| compound | case | theory | remark | highest local vibrational mode frequency of the defect (harmonic, frozen host) [cm-1] | Bader charge on that F atom [e] |
|---|---|---|---|---|---|
| O-site F dopant in amorphous InGaZnO (In/Ga/Zn = 1/3/6) | charge +1, as a fluoride ion, with F bonded to Zn at 2.06 Å, Zn at 2.19 Å, Zn at 2.21 Å, Zn at 2.23 Å | r2SCAN meta-GGA | a learned potential made the glass | 315 | -0.80 |